formula  system  functional  remark  result
amorphous SiO<sub>2</sub> with 4.1 OH/nm²  reaction O-H* + Ru(tmm)(CO)3 → O-Ru(CO)3(tmm·H)* (Ru(tmm)(CO)3 = tricarbonyl(trimethylenemethane)ruthenium) at a full inhibitor layer of trimethoxy(propyl)silane (bound by Si(nPr)(OMe)3 + H* → SiC5H13O2* + CH4O; 2.8 per nm²), 1.45 nm² cell, gas at 10 Pa  transition-state theory on r²SCAN+rVV10  not checked against measurements; an upper limit; from a constrained structure, not a true saddle; one patch of a glass that a learned potential made; the final products' energy is unknown; the slab has a lower form; the true top may be higher; with estimated vibrations  log10 of the site-normalized net reaction rate in s⁻¹ at 150 °C, with competing channels neglected -23.7; log10 of the site-normalized net reaction rate in s⁻¹ at 250 °C, with competing channels neglected -19.5; log10 of the site-normalized net reaction rate in s⁻¹ at 350 °C, with competing channels neglected -16.6
amorphous Si3N4 with 4.3 NH2 and 4.3 NH per nm²  reaction [C7H5O2]* + MoO2Cl2 → Cl* + [C7H5O2]MoO2Cl at a full inhibitor layer of benzoic acid (bound by PhCOOH + NH2* → C7H5O2* + NH3; 4.3 per nm²), 1.16 nm² cell, gas at 10 Pa  transition-state theory on optB88-vdW//r²SCAN+rVV10  not checked against measurements; a higher saddle may lie on the way; its edge-sharing tetrahedra may be unusually reactive; one patch of a glass that a learned potential made; the slab has a lower form; with estimated vibrations  log10 of the site-normalized net reaction rate in s⁻¹ at 250 °C, with competing channels neglected -22.9; log10 of the site-normalized net reaction rate in s⁻¹ at 400 °C, with competing channels neglected -17.8; log10 of the site-normalized net reaction rate in s⁻¹ at 550 °C, with competing channels neglected -14.6